DFT results

Compound	Symmetry	Method	Result
ordered Mo0.5W0.5Te2	P-6m2	rVV10	bulk modulus B 40 GPa
ordered Sn0.75Ge0.25O2	P2	GGA-PBEsol	ΔE_f -1.74 eV/atom